PET-OMat-S (machine-learned potential) run on In2ScAl2N5 (space group R3m) finished: elastic constant C44 = 48.45 GPa
GGA-PBE run on Mo3WTe8 (molybdenum tungsten telluride), 2D slab finished: work function = 4.53 eV